Computed values

Task: estimate the r²SCAN molecular dynamics result for the recoil ejection of Cl from the surface of initially bare Pt(111), then modified (added Cl: 1.2 per nm²) (kick along the outward normal to the Cl atom, which has 3 Cl-Pt bonds to the surface and is outermost, 0.80 nm² cell at 0 K) (remark: not checked against measurements; r2SCAN probably overstates the slab's magnetism).
Answer: estimated outward kinetic energy of the ejected Cl atom after a recoil of 3.014 eV 0.06 eV and estimated outward kinetic energy of the ejected Cl atom after a recoil of 4.402 eV 1.47 eV

Q: What does r²SCAN molecular dynamics give for the recoil ejection of Cl from the surface of initially bare cubic TaN(100), then modified (added Cl: 1.3 per nm²) (primary knock-on atom Cl in the topmost position, 1 Cl–Ta bond to the slab, directed along the normal toward vacuum, 0.77 nm² cell, 0 K) (remark: not checked against measurements)?
A: The estimated outward kinetic energy of the ejected Cl atom after a recoil of 6.858 eV is 2.30 eV.

Q: What does r²SCAN molecular dynamics give for the recoil ejection of Cl from the surface of Mo(110), with half a layer of O in threefold hollows (2×1), then modified (added Cl: 7.2 per nm²) (chlorine at the very top of the slab, attached through 3 Cl–Mo bonds, recoiling perpendicularly outward, 0 K, 1.12 nm² cell) (remark: not checked against measurements; the fragment may still share charge with the slab where its flight was stopped)?
A: The estimated outward kinetic energy of the ejected Cl atom after a recoil of 3.317 eV is 0.11 eV.